We ran PBEsol on CoCuAl3 in P3m1 and found that its phonon-limited resistivity at 300 K along the best direction is 11.85 μΩ cm, its ratio of the highest to the lowest resistivity by direction is 1.12, its phonon-limited resistivity at 77 K by Ziman's formula is 1.10 μΩ cm, its rise of the phonon-limited resistivity with temperature at 300 K is 0.408 % per K, its Drude lifetime of the electrons at 300 K is 33.4 fs and its plasma energy in PBEsol is 3.38 eV.
When KBi2 in Fd-3m is calculated with PBEsol, the phonon-limited resistivity at 300 K along the best direction is 26.85 μΩ cm, the ratio of the highest to the lowest resistivity by direction is 1.00, the phonon-limited resistivity at 77 K by Ziman's formula is 6.38 μΩ cm, the rise of the phonon-limited resistivity with temperature at 300 K is 0.337 % per K, the Drude lifetime of the electrons at 300 K is 4.4 fs and the plasma energy in PBEsol is 6.40 eV.
When rhombohedral titanium indium carbide (Ti5In2C3) in R-3m is calculated with PBEsol, the phonon-limited resistivity at 300 K along the best direction is 9.65 μΩ cm, the ratio of the highest to the lowest resistivity by direction is 6.81, the phonon-limited resistivity at 77 K by Ziman's formula is 1.18 μΩ cm, the rise of the phonon-limited resistivity with temperature at 300 K is 0.439 % per K, the Drude lifetime of the electrons at 300 K is 32.4 fs and the plasma energy in PBEsol is 3.35 eV.
When orthorhombic intermetallic Co2Pt in Immm is calculated with PBEsol, the phonon-limited resistivity at 300 K along the best direction is 3.37 μΩ cm, the mean spin polarisation of a current that phonons alone scatter is 83 %, the size of the mean spin polarisation of a current that phonons alone scatter is 83 % and the largest spin polarisation along any direction of a current that phonons alone scatter is 84 %.
When orthorhombic intermetallic CaCuZn2 in Cmcm is calculated with r2SCAN, the phonon-limited resistivity at 300 K along the best direction is 11.24 μΩ cm, the ratio of the highest to the lowest resistivity by direction is 3.20, the phonon-limited resistivity at 77 K by Ziman's formula in r2SCAN is 2.99 μΩ cm, the rise of the phonon-limited resistivity with temperature at 300 K in r2SCAN is 0.350 % per K, the Drude lifetime of the electrons at 300 K in r2SCAN is 10.1 fs and the plasma energy in r2SCAN is 5.54 eV.
We ran PBEsol on Co4Be17Al3 in P-43m and found that its phonon-limited resistivity at 300 K along the best direction is 20.10 μΩ cm, its ratio of the highest to the lowest resistivity by direction is 1.00, its phonon-limited resistivity at 77 K by Ziman's formula is 0.79 μΩ cm, its rise of the phonon-limited resistivity with temperature at 300 K is 0.524 % per K, its Drude lifetime of the electrons at 300 K is 30.0 fs and its plasma energy in PBEsol is 2.85 eV.
When Zr3B2N2 in P-6m2 (spin-orbit: if heavy) is calculated with r2SCAN, the phonon-limited resistivity at 300 K along the best direction is 20.30 μΩ cm, the ratio of the highest to the lowest resistivity by direction is 1.68, the phonon-limited resistivity at 77 K by Ziman's formula in r2SCAN, with any correction for spin-orbit coupling is 1.98 μΩ cm, the rise of the phonon-limited resistivity with temperature at 300 K in r2SCAN, with any correction for spin-orbit coupling is 0.455 % per K, the Drude lifetime of the electrons at 300 K in r2SCAN, with any correction for spin-orbit coupling is 13.7 fs and the plasma energy in r2SCAN, with any correction for spin-orbit coupling is 3.58 eV.
When orthorhombic Ti3GeO in Cmcm (spin-orbit: if heavy) is calculated with r2SCAN, the phonon-limited resistivity at 300 K along the best direction is 37.32 μΩ cm, the ratio of the highest to the lowest resistivity by direction is 2.28, the phonon-limited resistivity at 77 K by Ziman's formula in r2SCAN, with any correction for spin-orbit coupling is 4.37 μΩ cm, the rise of the phonon-limited resistivity with temperature at 300 K in r2SCAN, with any correction for spin-orbit coupling is 0.411 % per K, the Drude lifetime of the electrons at 300 K in r2SCAN, with any correction for spin-orbit coupling is 12.0 fs and the plasma energy in r2SCAN, with any correction for spin-orbit coupling is 2.92 eV.